r2SCAN, averaged at 300 K, over all directions predicts that SrZn$_{4}$O$_{5}$ [P6$_{3}$mc] has a mean hole mass of 2.08 mₑ.
DFT-LDA predicts that SrAu2 [Imma] has an energy of formation of -0.72 eV per atom.